Calculated properties

## clean stepped Si(001)-2×1 with rebonded SB steps, reaction AsH2C(CH3)3(g) → AsHC(CH3)3* + H* (dissociative adsorption) at two neighbouring rebonded atoms at a step's foot (bare Si and bare Si), 4.73 nm² supercell
r2SCAN+rVV10 results
remark: the steps were kept buckled, though a level form with spins is lower in some methods
zero-point correction to the transition-state energy (relative to the separated reactants): -0.05 eV

## layered Ruddlesden-Popper perovskite Sr2HfO4, P42/ncm phase, (001) film, biaxial strain of 0%
r2SCAN+rVV10 results
remark: not checked against measurements
effective coordination number of Hf: 6
largest displacement of Hf from its ideal site: 0.00 Å
largest displacement of O from its ideal site: 0.38 Å

## a-InGaZnO (In:Ga:Zn = 4:2:3), O atom (bonded to 4 In at 2.14 to 2.28 Å), no defects, quench #4
HSE06 on r2SCAN geometries results
remark: such values missed their lab check; a learned potential made the glass
quadrupole coupling C_Q of ¹⁷O: 2.28 MHz

## ring fragment cyclo[CH(SiH2)CHCHCHCH] adsorbed on the Si-terminated TaSi2(10-12) facet
optB88-vdW//rev-vdW-DF2 results
remark: the same calculation in rev-vdW-DF2 missed its lab check
formation energy (against SiH4(g), CH4(g) and H2(g)): 4.10 eV

## Ta(N(CH3)2)3(NH2) adsorbed on N-terminated ε-TaN(10-11)
rev-vdW-DF2 results
shortest bond from adsorbate Ta to surface N: 2.27 Å
shortest bond from adsorbate Ta to surface Ta: 2.87 Å
shortest bond from adsorbate N to surface Ta: 2.19 Å
longest Ta-N bond length within the adsorbate: 2.37 Å
longest C-N bond length within the adsorbate: 1.49 Å

## α-cristobalite SiO2(101) slab with single (Q3) silanols at a coverage of 4.9 nm⁻², O atom (in C6H20HfN3O3Zr; bonded to H, Hf and Zr) of the adsorbed product of the step Hf-O-H* + Zr(NMe2)4 → Hf-O-Zr(NMe2)3* + HNMe2 (earlier: HfCl4 binds at O-H and loses Cl as HCl, then H2O replaces the grafted group's Cl with OH, releasing HCl (three times)), adsorption density 0.61 nm⁻²
PBEsol ΔSCF on r2SCAN+rVV10 geometries results
remark: its lab check passed, but had no case like this; the product may have lower forms
core-level O 1s binding energy (from the vacuum level of the adsorbate-free surface, calibrated to one measured line): 537.70 eV
core-level O 1s binding-energy shift (relative to the substrate's own line): -0.24 eV

## transition state of the gas-phase abstraction Ir(acac)(cod) + H → Ir(CH3C(O)CHC(CH2)O)(cod) + H2, doublet path; acac: acetylacetonate, cod: 1,5-cyclooctadiene
ωB97X-D3(BJ) results
magnitude of the imaginary frequency: 1498 cm-1
total Hirshfeld charge on the first reactant's atoms: 0.00 e
net spin population on the first reactant's atoms: 0.54

## amorphous In-Zn oxide (In:Zn = 1:3), Zn atom (bonded to 4 O; 3.29 Å from the defect) at an O vacancy (charge +2; the missing O was bonded to 4 Zn; nearest metals Zn at 2.4 Å, Zn at 2.5 Å, Zn at 2.6 Å, Zn at 2.6 Å and Zn at 3.3 Å)
LAK on r2SCAN geometries results
remark: such values missed their lab check; a learned potential made the glass; includes a lasting rearrangement of the glass
quadrupole coupling C_Q of ⁶⁷Zn: 18.1 MHz

## CrO2H⁻ formation by gas-phase elimination of atomic H from CrO2H2⁻
ωB97M-V//ωB97X-D3(BJ) results
remark: not checked against measurements; unsure, as CCSD(T) disagrees; the double hybrid and the other functionals disagree
dissociation energy at 0 K: 2.30 eV

## gas-phase dissociation Ti(NHMe)(OMe)3⁻ → Ti(NHMe)(OMe)2 + OCH3⁻
ωB97M-V//ωB97X-D3(BJ) results
remark: not checked against measurements
dissociation energy at 0 K: 2.90 eV

## a-InGaZnO4 model prepared by cooling at 3 K/ps, O atom (bonded to 4 In at 2.16 to 2.40 Å), no defects, quench #3
LAK on r2SCAN geometries results
remark: such values missed their lab check; a learned potential made the glass
quadrupole coupling C_Q of ¹⁷O: 1.16 MHz

## 2D In2S3 monolayer of the α-In2Se3 structure type, in a form with sixfold metals and the middle anion moved towards a lower metal, on the polar form's lattice
r²SCAN results
remark: not checked against measurements
energy relative to the polar form: 19.28 meV per 5-atom cell

## gaseous InCl2(OCH2CF3)⁺, doublet, cation of: dichloro(2,2,2-trifluoroethoxo)indium
ωB97X-D3(BJ) results
In-Cl distance (center to ligand): 2.228 Å
In-O distance: 2.317 Å
Cl-In-Cl angle: 158 degrees
smallest Cl-In-O angle: 98 degrees
largest Cl-In-O angle: 102 degrees

## bare (0001)-oriented ruthenium surface, ordered monolayer of the thiol C11H25NS (R-SH → RS* + ½ H2, R = 11-aminoundecyl), coverage 4.54 molecules nm⁻², 2 per surface cell
rev-vdW-DF2 results
remark: this kind of calculation missed its lab check; such tilts were far too large
mean tilt of the tails from the surface normal: 38.5 degrees

## amorphous In-Ga oxide (In:Ga = 3:1), O atom (bonded to 2 In and 1 Ga; 3.10 Å from the defect) at an O vacancy holding one H (charge +1; as H on metal; the missing O was bonded to 1 In and 2 Ga; nearest metals Ga at 1.7 Å, In at 2.2 Å, Ga at 2.4 Å, Ga at 2.7 Å and Ga at 3.5 Å)
r²SCAN results
remark: such values missed their lab check; a learned potential made the glass
quadrupole coupling C_Q of ¹⁷O: -4.71 MHz
field-gradient asymmetry η: 0.57

## polar Pca2₁ HfO2 with cation-site fractions of 3.12% Sc and 3.12% Ta, stress-free, Hf30ScTaO64 SQS supercell, one configuration
LDA results
mean static permittivity (at fixed strain): 21.4
static permittivity along the long axis a (at fixed strain): 19.3
static permittivity along b (at fixed strain): 23.7
static permittivity along the polar axis c (at fixed strain): 21.2

## Cu2O(100) with a bridging OH density of 5.6 nm⁻², as a model of the native oxide on Cu, H2 adsorbed on a full inhibitor layer of 3-hexyne (bound by hexyne + H* → C6H11*; 2.8 per nm²), in-plane cell area 1.43 nm², pressure of the gas 10 Pa
transition-state theory on rev-vdW-DF2//r2SCAN+rVV10 results
remark: r2SCAN+rVV10 missed its lab check on layers' densities and losses
log10 of the equilibrium fractional coverage by the intact molecule, ignoring reactions (250 °C): -8.1

## bare W(110), reaction BuSH → SBu* + H* (by S-H scission; BuSH = butanethiol), 1.13 nm² cell
optB88-vdW//r2SCAN+rVV10 results
remark: not checked against measurements
reaction energy (from the separated reactants to the adsorbed products): -3.32 eV

## gaseous CF3CH2CH2
ωB97M-V//ωB97X-D3(BJ) results
remark: not checked against measurements
adiabatic ionization energy: 8.67 eV

## 4H-SiC, Au interstitial, most stable geometry for each charge state
HSE06 results
remark: not checked against measurements
change in formation energy at a hydrostatic volume change of -1.5% (charge -1, Fermi level at the valence band top): 461 meV
change in formation energy at a hydrostatic volume change of +1.5% (charge -1, Fermi level at the valence band top): -448 meV
change in formation energy at -2% biaxial strain in the (001) plane (charge -1, Fermi level at the valence band top): 818 meV
change in formation energy at +2% biaxial strain in the (001) plane (charge -1, Fermi level at the valence band top): -1012 meV
change in formation energy at -1% strain under uniaxial stress along [100] in the most favourable orientation (charge -1, Fermi level at the valence band top): 106 meV
change in formation energy at +1% strain under uniaxial stress along [100] in the most favourable orientation (charge -1, Fermi level at the valence band top): -225 meV

## Hf-alloyed SrTiO3 perovskite with 4 Hf on the Ti sublattice per 8 formula units, one quasi-random cell, stress-free, space group Cc, pseudocubic axes a ≤ b ≤ c, single domain at 0 K and fixed strain
r2SCAN+rVV10 with PBEsol's Born charges and ε∞ results
remark: this method missed its lab check; a very soft mode makes the permittivity uncertain along one axis; the cell is polar, so this may be a frozen ferroelectric's response; omits the quantum motion that keeps real SrTiO3 non-polar
mean static permittivity: 60.1
static permittivity along a: 77.8
static permittivity along b: 51.3
static permittivity along c: 51.3

## Ge DB backed by three O atoms near the Ge(001)/GeO2 interface, 3.7 Å into the amorphous GeO2 from interface 2, total charge 0, reaction: Ge-H + H′2 → Ge-H′ + HH′
r2SCAN+rVV10 results
remark: one path at one site in one model; not checked against measurements
forward barrier: 3.13 eV

## gas-phase reaction NiCl2(thf) → NiCl2 + THF, thf: tetrahydrofuran
CCSD(T)//PBE0-D3(BJ) results
remark: the program warned about an electronic state
bond dissociation enthalpy at 298 K: 123.5 kJ/mol

## Ba_Hf at the 180° domain wall on (010) in polar orthorhombic Hf0.5Zr0.5O2 (space group Pca2_1), sign change of the tetragonal order parameter at a locally Pbca wall, polar sheets in register, layer-by-layer cation order along c, charge -2 defect at (x, y, z) = (0, 0, 0) of the nonpolar parent cell, one every 53 Å² of wall, O crosses the metal plane during wall migration
PBEsol on r2SCAN+rVV10 geometries results
remark: not checked against measurements
barrier for the same area of wall without the defect: 0.729 eV